{"formula": "C-precovered Rh(111) (4.0 C per nm²) with adsorbed CNH₂", "case": "periodic surface cell of 1.01 square nanometres", "xc": "rev-vdW-DF2", "shortest bond from adsorbate C to surface Rh [Å]": 1.94, "C-N bond length within the adsorbate [Å]": 1.33, "N-H bond length within the adsorbate [Å]": 1.02}